Simulation summary

hydrogenated amorphous SiC with 42 atomic percent hydrogen (simulated as Si$_{40}$C$_{44}$H$_{60}$), reaction Si-CH3 + HBr → Si-Br + CH4 of one molecule with one Si-CH3 bond, at one 1.88 Å bond picked for a low transition state, with the attacked Si bonded to 4 C, and the leaving C to 3 H and 1 Si at angles of 106°, 108° and 120° to the bond, before the molecule comes | r2SCAN+rVV10 (remark: the glass is a bond-switching model) | Bader charge of the attacked Si 2.78 e | Bader charge of the leaving C -0.73 e
low-density SiO$_{2}$ glass, reaction Si-O + H2 → Si-H + H-O of one molecule with one Si-O bond, at a representative 1.61 Å Si–O bond, attacked Si coordinated by 4 O, leaving O by 2 Si, Si–O–Si angle 146°, before adsorption of the molecule | r2SCAN+rVV10 (remark: the glass is a bond-switching model) | Bader charge of the attacked Si 3.26 e | Bader charge of the leaving O -1.63 e
organosilicate glass (SiCOH) with CH3/Si = 1/3 (Si$_{30}$C$_{10}$O$_{55}$H$_{30}$ model), reaction Si-CH3 + H2S → Si-SH + CH4 of one molecule with one Si-CH3 bond, reaction product from one 1.84 Å bond picked for low TS energy, with 3 O and 1 C on the attacked Si and 3 H and 1 Si on the leaving C, whose other bonds made 109°, 111° and 112° with the reacting bond | r2SCAN+rVV10 (remark: the glass is a bond-switching model) | Bader charge of the attacked Si 3.14 e | Bader charge of the molecule's S -0.65 e
amorphous SiOC (9 at.% C, no H, modeled as Si$_{42}$C$_{10}$O$_{64}$), reaction Si-C + CH3OH → Si-OCH3 + H-C of one molecule with one Si-C bond, product state of a bond of 1.93 Å taken as typical, attacked Si having 2 O and 2 C neighbours, leaving C having 4 Si neighbours at 109°, 113° and 117° from the bond | r2SCAN+rVV10 (remark: the glass is a bond-switching model; other bonds change too) | Bader charge of the attacked Si 3.17 e | Bader charge of the leaving C -2.13 e | Bader charge of the molecule's O -1.41 e | Bader charge of the transferred H 0.01 e
Si-rich hydrogenated amorphous silicon nitride (a-SiN:H, 13 at.% H, Si$_{52}$N$_{56}$H$_{16}$ supercell), reaction Si-H + H2 → Si-H + H2 of one molecule with one Si-H bond, at one 1.48 Å bond picked for a low product, with the attacked Si bonded to 2 H and 2 N, and the leaving H to 1 Si, at the transition state | r2SCAN+rVV10 (remark: the glass is a bond-switching model; other bonds change too) | Bader charge of the attacked Si 2.96 e | Bader charge of the leaving H -0.44 e | Bader charge of the molecule's attacking H -0.39 e | Bader charge of the transferred H 0.06 e
Si$_{40}$O$_{40}$N$_{18}$C$_{10}$H$_{14}$ model of amorphous SiOCN with 11 at.% hydrogen, reaction Si-C + HCl → Si-Cl + H-C of one molecule with one Si-C bond, at one 1.88 Å bond picked as typical, with the attacked Si bonded to 2 O, 1 N and 1 C, and the leaving C to 4 Si at angles of 105°, 111° and 122° to the bond, before the molecule comes | r2SCAN+rVV10 (remark: the glass is a bond-switching model) | Bader charge of the attacked Si 3.06 e | Bader charge of the leaving C -2.73 e
amorphous phase of Hf$_{2}$Si$_{2}$O$_{5}$N$_{2}$, reaction Si-N + H2 → Si-H + H-N of one molecule with one Si-N bond, at one 1.68 Å bond picked as typical, with the attacked Si bonded to 2 O and 2 N, and the leaving N to 2 Si and 1 Hf at angles of 126° and 134° to the bond, in the product | r2SCAN+rVV10 (remark: a learned potential made the glass; the attacked bond doesn't fully break) | Bader charge of the attacked Si 3.08 e | Bader charge of the leaving N -1.90 e | Bader charge of the molecule's attacking H -0.67 e | Bader charge of the transferred H 0.42 e
amorphous phase of Zn$_{2}$SiO$_{4}$, reaction Si-O + NH3 → Si-NH2 + H-O of one molecule with one Si-O bond, at one 1.63 Å bond picked for a low transition state, with the attacked Si bonded to 4 O, and the leaving O to 1 Si and 2 Zn at angles of 112° and 141° to the bond, with the molecule beside it, before it reacts | r2SCAN+rVV10 (remark: a learned potential made the glass; other bonds change too) | Bader charge of the attacked Si 3.22 e | Bader charge of the leaving O -1.49 e | Bader charge of the molecule's N -1.28 e | Bader charge of the transferred H 0.48 e